r2SCAN meta-GGA gives Cr migration by the interstitial mechanism in V2AlC (space group P63/mmc) a m_Cr at the TS of 1.89 Bohr magnetons, a relaxation volume at the saddle point of 15.6 Å^3, a minimum Cr-Al distance at the transition state of 2.20 Å and a minimum Cr-V distance at the transition state of 2.36 Å. PBEsol on r2SCAN geometries gives vacancy-mediated migration of chromium in AlMo<sub>3</sub> (space group No. 223) (substitutional on the Mo site, paired with V_Mo) a m_Cr at the TS of 0 Bohr magnetons.